{"formula": "clean TiN(100) surface", "case": "reaction [C4H10N]* + Mo(CO)6 → [C4H10N]Mo(CO)5* + CO at a full inhibitor layer of butylamine (bound by BuNH2 → C4H10N* + ½ H2; 5.6 per nm²), less one molecule per cell,, surface cell area 1.78 nm²", "xc": "rev-vdW-DF2//r2SCAN+rVV10", "remark": "not checked against measurements; from a constrained structure, not a true saddle", "ΔE‡ relative to the separated reactants [eV]": 1.69, "activation barrier relative to the adsorbed state [eV]": 1.72}